Ga2Al2Cr (Fmmm, no. 69)
functional: PBEsol
remark: doubtful: the cell and its end members may not have kept one structure
energy of mixing from CrGa4 and CrAl4 in the Im-3m structure: -11.13 meV/atom

Ga3AlCr (R-3m, no. 166)
functional: r²SCAN
remark: doubtful: the cell and its end members may not have kept one structure
energy of mixing from CrGa4 and CrAl4 in the Im-3m structure: -9.409 meV/atom